{"compound": "TaNb2N", "space_group": "C2/m", "method": "GGA-PBEsol", "lowest optical phonon at the zone centre (negative if imaginary) [cm⁻¹]": 126.9}
{"compound": "CuIr3", "space_group": "Cmmm", "system": "uniaxially strained by +1.2% along [100]", "method": "GGA-PBEsol", "lowest optical phonon at the zone centre (negative if imaginary) [cm⁻¹]": 39.01}
{"compound": "CsCdAs", "space_group": "P4/nmm", "method": "PET-MAD-S 1.6 (machine-learned potential)", "lowest optical phonon at the zone centre (negative if imaginary) [cm⁻¹]": 54.13}
{"compound": "BaSrCa2Li", "space_group": "P4/mmm", "method": "PET-OMat-S (machine-learned potential)", "lowest optical phonon at the zone centre (negative if imaginary) [cm⁻¹]": 11.37}